First-principles data

When BaWO4 in P21/c is calculated with r2SCAN+rVV10, the mass per unit volume is 7.35 g/cc, the energy relative to the most stable decomposition products is 14 meV/atom and the E$_{coh}$ is 6.56 eV atom⁻¹. As measured, BaWO4 (tetragonal, I41/a) has a density of 6.4 g/cm³. When LaPd$_{4}$In$_{2}$ in I4/mmm, #139 is calculated with r²SCAN, the mass per unit volume is 9.78 g/cc, the energy relative to the most stable decomposition products is 0 meV/atom, the E$_{coh}$ is 4.34 eV atom⁻¹ and the D(E$_{F}$) is 0.44 per eV per atom. When Sr2NiIrO6 in I4/m is calculated with r²SCAN, the mass per unit volume is 7.19 g/cc, the energy relative to the most stable decomposition products is -32 meV/atom and the E$_{coh}$ is 5.17 eV atom⁻¹. When Sn$_{2}$As$_{2}$Te$_{5}$ in P-3m1, #164 is calculated with r2SCAN+rVV10, the mass per unit volume is 6.42 g/cc, the energy relative to the most stable decomposition products is 34 meV/atom and the E$_{coh}$ is 2.94 eV atom⁻¹. We ran r²SCAN on Ba2Si5N8 in Pmn21 and found that its mass per unit volume is 4.63 g/cc, its energy relative to the most stable decomposition products is -18 meV/atom and its E$_{coh}$ is 5.74 eV atom⁻¹. When ReAl$_{2}$ in Fddd, #70 is calculated with r²SCAN, the mass per unit volume is 9.27 g/cc, the energy relative to the most stable decomposition products is 58 meV/atom, the E$_{coh}$ is 5.18 eV atom⁻¹ and the D(E$_{F}$) is 0.68 per eV per atom. When Tc$_{2}$FeSi in Fm-3m, #225 is calculated with r²SCAN, the mass per unit volume is 9.05 g/cc, the energy relative to the most stable decomposition products is -5 meV/atom, the E$_{coh}$ is 5.79 eV atom⁻¹ and the D(E$_{F}$) is 0.63 per eV per atom. When Sc$_{5}$SbSe$_{5}$ in C2/m, #12 is calculated with r²SCAN, the mass per unit volume is 4.87 g/cc, the energy relative to the most stable decomposition products is 38 meV/atom, the E$_{coh}$ is 4.97 eV atom⁻¹ and the D(E$_{F}$) is 0.37 per eV per atom.